First-principles data

1. ordered CuBr0.5Cl0.5 (Cm, #8): DFT-PBE mean Cl–neighbor distance (4 nearest neighbors) 2.354 Å, mean Br–neighbor distance (4 nearest neighbors) 2.479 Å